Simulation summary

Formula & Space group & Case & Method & Remark & Result \\
\hline
aluminum nitride & - & $\mathrm{Y_{Al}}$ center & r2SCAN meta-GGA & - & minimum Y–N interatomic distance in charge state +1 2.14 Å; distance of the Y atom from the lattice site, charge +1 0.17 Å; minimum Y–N interatomic distance in charge state 0 2.16 Å; distance of the Y atom from the lattice site, charge 0 0.06 Å \\
zinc-blende SiGe & F-43m & interstitial Co, an ordered alloy, in its lowest form at each charge & HSE06 hybrid DFT & the spin is unsure; not checked against measurements & CTL (+1/0) referenced to the valence band edge, cell volume changed hydrostatically by -1.5% 1.021 eV; CTL (+1/0) referenced to the valence band edge, cell volume changed hydrostatically by +1.5% 1.027 eV; ε(+1/0) − E$_{VBM}$ under [110] uniaxial stress at -1% strain 0.947 eV; ε(+1/0) − E$_{VBM}$ under [110] uniaxial stress at +1% strain 0.976 eV \\
the reaction N2H4* → NH2NH* + H* on Ru(0001) & - & - & harmonic transition-state theory on r²SCAN+rVV10//rev-vdW-DF2 & the same calculation in rev-vdW-DF2 missed its lab check on barriers & log10 k$_{f}$(200 °C) in s⁻¹ 5.6; log10 k$_{f}$(300 °C) in s⁻¹ 7.0; log10 k$_{f}$(400 °C) in s⁻¹ 7.9; log10 of the site-normalized backward rate constant in s⁻¹ at unit coverages, 300 °C -0.7; log₁₀ of the surface reaction probability per collision from the gas phase at 300 °C 0.0 \\
InGaZnO$_{4}$ with an amorphous structure & - & In atom (with a share of the trapped electrons; neighbours O at 2.19, 2.33, 2.37 and 2.40 Å; nearest metal Zn at 2.68 Å; 2.04 Å from the defect) at an O vacancy holding one H (charge -1; as H on metal; the missing O was bonded to 1 In, 1 Ga and 2 Zn; nearest metals Ga at 2.0 Å, In at 2.1 Å, Zn at 2.3 Å, Zn at 2.4 Å and In at 3.6 Å) & r2SCAN meta-GGA & a learned potential made the glass; it may ionize in a larger cell; metals trap two of the electrons, and in HSE06 such forms are almost never as stable as charge +1 & change in atomic-sphere s occupancy Δn$_{s}$ (same atom, with the defect minus without) 0.29 \\
amorphous SiO2 with 4.1 OH per nm² & - & reaction O-H* + MoCp2H2 → O-MoH(C5H5)2* + H2 (MoCp2H2 = bis(cyclopentadienyl)dihydridomolybdenum) at a full inhibitor layer of bis(dimethylamino)dimethylsilane (bound by SiMe2(NMe2)2 + H* → SiC4H12N* + C2H7N; 2.1 per nm²), 1.45 nm² cell & rev-vdW-DF2//r²SCAN+rVV10 & not checked against measurements; a spectator ligand has slipped on or left its metal; an unconfirmed saddle; one patch of a glass that a learned potential made; the slab has a lower form & apparent activation energy relative to the separated reactants 2.31 eV; energy barrier with respect to the adsorbed state 3.08 eV; ΔE$_{TS}$ = E$_{TS}$(with inhibitor) − E$_{TS}$(without inhibitor), best site on each surface 2.10 eV \\
Ga$_{2}$O$_{3}$ with an amorphous structure & - & Ga atom (neighbours O at 1.83, 1.85, 1.86 and 1.87 Å; nearest metal Ga at 3.09 Å; 4.55 Å from the defect) at an O vacancy (charge +1; the missing O was bonded to 3 Ga; nearest metals Ga at 1.6 Å, Ga at 1.9 Å, Ga at 2.3 Å, Ga at 3.0 Å and Ga at 3.7 Å) & r2SCAN meta-GGA & not checked against measurements; a learned potential made the glass; this method's Ga and In couplings were 30 to 70% too small in two measured radicals; the isotropic part lacks core polarization; this form is never the stable one in HSE06 & isotropic hyperfine parameter for ⁶⁹Ga 49.1 MHz; ⁶⁹Ga principal HFCC (smallest in magnitude) 46.4 MHz; intermediate-magnitude principal value of the ⁶⁹Ga hyperfine tensor 46.7 MHz; ⁶⁹Ga hyperfine principal value (largest in magnitude) 54.3 MHz \\
cyclo[CH(SiI$_{2}$)CHCHCHCH](ads) → C5H5(ads) + SiI$_{2}$(ads) over Co/Si-terminated CoSi (100) & - & - & harmonic transition-state theory on RPBE//rev-vdW-DF2 & the barrier may be far too high, as the path may not begin at the reactant's lowest pose & log10 of the site-normalized backward rate constant in s⁻¹ at unit coverages, 300 °C 4.6 \\
the reaction CH3N(CH2)NH2* → CH3NCH2* + NH2* on Mo/N-terminated β-Mo2N(001) & - & - & optB88-vdW//rev-vdW-DF2 & not checked against measurements & reaction energy at infinite separation of the adsorbed species -1.94 eV \\